DFT results

| formula | space group | case | functional | remark | ¹⁴N isotropic hyperfine coupling constant [MHz] | axial part b of the ¹⁴N hyperfine interaction (A∥ = a$_{iso}$ + 2b) [MHz] |
|---|---|---|---|---|---|---|
| wurtzite AlN | #186 | nitrogen vacancy adjacent to a substitutional hafnium impurity at the aluminum site, charge 0, spin 1, about Cs symmetry, nucleus: N with 4 Al at 1.90 to 1.93 Å and 1 Hf at 2.90 Å, 2.9 Å from the atom with the most spin | r2SCAN on HSE06 geometries | in a test radical the isotropic part was over 25% off the all-electron value | 12.1 | 1.17 |